First-principles data

AgCu4 (C2/m), (001) surface, 12.4 Å slab; MS1 (remark: doubtful); average DOS within approximately ±0.2 eV of the Fermi level: 0.334 states/eV per atom
Ca2Ag3In2 (C2/m); LDA; average DOS within approximately ±0.2 eV of the Fermi level: 0.531 states/eV per atom
LaNi2Zn5 (Immm); r2SCAN+rVV10; average DOS within approximately ±0.2 eV of the Fermi level: 0.510 states/eV per atom
Ni8Sb (I4/mmm); HSE06; average DOS within approximately ±0.2 eV of the Fermi level: 0.389 states/eV per atom; spin polarization around the Fermi energy: -28.38 %; maximum spin magnetic moment on a single atom: 0.699 Bohr magnetons
Fe4Co4PtNi (Amm2), (010) surface, 7.2 Å slab; HSE06; average DOS within approximately ±0.2 eV of the Fermi level: 0.226 states/eV per atom; spin polarization around the Fermi energy: -9.28 %; maximum spin magnetic moment on a single atom: 3.421 Bohr magnetons
Au3Ag4Sn2 (C2/m), (100) surface, 8.9 Å slab; LDA (remark: doubtful); average DOS within approximately ±0.2 eV of the Fermi level: 0.302 states/eV per atom
Mg4La2PtPd (Amm2), (010) surface, 6.4 Å slab; WC; average DOS within approximately ±0.2 eV of the Fermi level: 0.725 states/eV per atom
CrRh (P4/mmm), (110) surface, 11.1 Å slab; HSE06; average DOS within approximately ±0.2 eV of the Fermi level: 0.553 states/eV per atom; spin polarization around the Fermi energy: 61.03 %; maximum spin magnetic moment on a single atom: 3.891 Bohr magnetons
Sc3NiZn2 (P4/mmm), (110) surface, 4.6 Å slab; LDA; average DOS within approximately ±0.2 eV of the Fermi level: 1.344 states/eV per atom
CaLaSe2 (I41/amd), (001) surface, 11.9 Å slab; HISS (remark: doubtful: the k-mesh, or the interpolation on it, may be too coarse); average DOS within approximately ±0.2 eV of the Fermi level: 0.255 states/eV per atom
Ba2SrZn2Ga2 (R-3m), (11-20) surface, 4.5 Å slab; r²SCAN; average DOS within approximately ±0.2 eV of the Fermi level: 0.913 states/eV per atom
Au3Ga2Al (Pmmn), (001) surface, 15.7 Å slab; r²SCAN; average DOS within approximately ±0.2 eV of the Fermi level: 0.275 states/eV per atom